First-principles data

Compound; Symmetry; Functional; Density [g/cm^3]; Mean nearest-neighbor separation [Å]; Lattice parameter a [Å]; Unit cell dimension c [Å]; d_avg (Cd site to first-shell neighbours) [Å]
Cd3InPAs2; P-6m2, hexagonal; GGA-PBE; 5.808; 2.693; 4.304; 11.28; 2.673